Task: estimate the r²SCAN-L result for tetragonal OPb in P4/nmm.
Answer: calculated widest band gap in the vicinity of the Fermi level 1.518 eV and calculated energy separation between the highest filled and lowest empty states 1.518 eV
Experimentally, it has a band gap of 1.9 eV (tetragonal, indirect).

Q: What does DFT (r2SCAN) give for a (001)-oriented surface of monoclinic AlCu₄ in P2₁/m (12.7 Å film)?
A: The DOS near E_F (about ±0.2 eV) is 0.364 states/eV per atom.

Q: What does mBEEF give for monoclinic Bi₃S₃Se in P2₁/m?
A: The calculated band gap is 0.00 eV.

Q: What does r²SCAN+SOC give for a (100)-oriented surface of tetragonal Ba₂Se₄Ti in I4/mmm (4.9 Å film) (remark: doubtful: it includes the strain energy of another functional's geometry)?
A: The surface formation energy is 0.33 J m-2.

Task: estimate the DFT (LDA) result for Zn at the Cu position (next to 2 Ag and 10 Cu) in orthorhombic Ag₂Cu₅Ni in Pmmm (1 in 20).
Answer: DOS near E_F (about ±0.4 eV) 0.435 states/eV per atom

Task: estimate the MACE-MPA-0 (machine-learned potential) result for orthorhombic Cu₂GeSe₃ in Cmc2₁.
Answer: elastic-constant Debye temperature T_D 228.9 K
In experiments on Cu2GeSe3 (Imm2), the Debye temperature is 168 K.

Task: estimate the HSE06+D3 result for a nanosheet of monoclinic S₂Sb in C2/m (1 layer).
Answer: calculated direct band gap 2.362 eV

Task: estimate the DFT (PBEsol) result for a (001)-oriented surface of monoclinic BiCuSe₃Sn in P2₁/m (8.8 Å film).
Answer: ionization energy 4.54 eV

Task: estimate the DFT (r2SCAN) result for a neutral Al-site vacancy (site 5 of 5) in trigonal Al₅Ga₂InN₈ in P3m1 (64-atom cell, from the pure elements).
Answer: defect formation enthalpy ΔH_f 8.72 eV

Q: What does PET-OMAD-S (machine-learned potential) give for hexagonal BiCuSr in P6̄m2?
A: The isotropic shear modulus μ (Hill approximation) is 25.06 GPa, the Young's modulus (Voigt–Reuss–Hill average) is 62.71 GPa, the C11 is 100.0 GPa, the C12 is 35.74 GPa, the C13 is 18.95 GPa and the C33 is 54.13 GPa.

Q: What does PET-OMAD-S (machine-learned potential) give for a neutral Bi interstitial in Sc6PtBi2 in P31m (27-atom cell, from the pure elements)?
A: The defect formation enthalpy ΔH_f is 1.33 eV.

Q: What does hybrid DFT (HSE06) give for a film with its surfaces parallel to the (001) planes of Sc₅Si₂Te₂ (about 11 Å thick (on the ordered crystal's own axes), with La for the outermost Sc)?
A: The DOS near E_F (about ±0.2 eV) is 0.608 states/eV per atom.